Simulation summary

compound; system; functional; remark; change in the mean O 1s − In 3d binding energy difference relative to crystalline In2O3 [eV]; shift in mean XPS binding energy difference (O 1s − Ga 2p), referenced to crystalline β-phase Ga2O3 [eV]
amorphous oxide of In and Ga in the atomic ratio 3:1; non-defective cell, melt-quench realization 2; LAK ΔSCF on r²SCAN geometries; "such values missed their lab check; a learned potential made the glass"; 0.01; -0.40